TiHf2NbO8 (Pmmm), +2.4% biaxial strain in the (100) plane by SevenNet-0 (machine-learned potential) -> E(ε) − E(0) 12.07 meV per atom, mean biaxial stress (tension positive) 6.492 GPa
SnPI (Cm), +1.12% shear strain between [010] and [001] by DFT (r2SCAN) -> E(ε) − E(0) 0.194 meV per atom, shearing stress (τ) 0.172 GPa
Y2Sc3N5 (C2/m), -0.75% biaxial strain in the (001) plane by MACE-MPA-0+D3(BJ) (machine-learned potential) -> E(ε) − E(0) 1.924 meV per atom, mean biaxial stress (tension positive) -3.298 GPa
β-tin-type indium(III) antimonide, +0.8% biaxial strain in the (001) plane by PET-MAD-S 1.6 (machine-learned potential) -> E(ε) − E(0) 1.156 meV per atom, mean biaxial stress (tension positive) 0.831 GPa
ZrSi5N8 (I-4), +1.6% uniaxial strain along [100], other dimensions held by DFT (PBE) -> E(ε) − E(0) 2.322 meV per atom, uniaxial stress σ (positive in tension) 4.365 GPa
In2TeSe (P-6m2), +4.5% biaxial strain in the (0001) plane, other dimensions held by DFT-LDA -> E(ε) − E(0) 29.60 meV per atom, mean biaxial stress (tension positive) 3.059 GPa
Hf3ZrO8 (Amm2), -0.75% biaxial strain in the (010) plane by PET-OMAD-S (machine-learned potential) -> E(ε) − E(0) 1.111 meV per atom, mean biaxial stress (tension positive) -2.245 GPa
TiSnSSe3, nanosheet, +1% uniaxial strain along a shortest lattice vector by DFT-LDA -> E(ε) − E(0) 0.717 meV per atom, uniaxial membrane stress (negative in compression) 0.606 N/m
double perovskite strontium magnesium tungstate (I4/m), +0.8% uniaxial strain along [001] by PET-OMat-S (machine-learned potential) -> E(ε) − E(0) 0.412 meV per atom, uniaxial stress σ (positive in tension) 1.292 GPa
Sc2BiSbSe4Te2, nanosheet, +2% biaxial strain in its plane by PET-OMat-S (machine-learned potential) -> E(ε) − E(0) 6.415 meV per atom, average in-plane stress (tensile positive) 1.701 N/m
ZnS (zinc sulphide) (P63mc), +2% biaxial strain in the (0001) plane, other dimensions held by Stillinger-Weber (force field) -> E(ε) − E(0) 7.584 meV per atom, mean biaxial stress (tension positive) 2.980 GPa
HfTi3O8 (P-4m2), +2.25% shear strain between [110] and [001] by DFT (PBE) (remark: doubtful: the cells may differ in a second way, such as a distortion that only some of them made, so their differences needn't come from the stated change) -> E(ε) − E(0) 0.541 meV per atom
CsPbCl2Br perovskite (P4/mmm), +2.4% biaxial strain in the (100) plane by PBEsol+D3(BJ) -> E(ε) − E(0) 7.751 meV per atom, mean biaxial stress (tension positive) 1.412 GPa
Mg3Al2N4 (C2/c), +3% uniaxial strain along [001], other dimensions held by DFT (PBE) -> E(ε) − E(0) 5.313 meV per atom, uniaxial stress σ (positive in tension) 5.614 GPa
CdI2, sheet, +0.8% biaxial strain in its plane by PBE+D3 -> E(ε) − E(0) 0.775 meV per atom, average in-plane stress (tensile positive) 0.298 N/m
PtO2 (P63mc), -1% uniaxial strain along [1-100] by PBE+D3(BJ) -> E(ε) − E(0) 1.227 meV per atom, uniaxial stress σ (positive in tension) -3.071 GPa